Simulation summary

* AlN4ScY2 [P4mm]: PBEsol volume 12 Å³ per atom
* Al4C5HfZr [R3m]: LDA computed band gap 0.0 eV
* TiVCo2Si2 [Pmn21], -1.5% biaxial strain in the (001) plane: PBE volume 12 Å³ per atom
* Li2BiSbO6 [R3]: PBE0 computed direct band gap 3.202 eV
* C5GeSi6 [P3m1]: rev-vdW-DF2 formation energy from the elements -0.1 eV atom⁻¹
* L12-ordered Au3Fe: r2SCAN (remark: not the ground state) volume 17 Å³ per atom
* Co5Ir [Amm2]: r2SCAN+rVV10 net spin moment 1.6 μB/atom
* Cl4Cs5I [P4/mmm]: PBEsol (remark: doubtful: it includes the strain energy of another functional's geometry) formation energy from the elements -1.9 eV atom⁻¹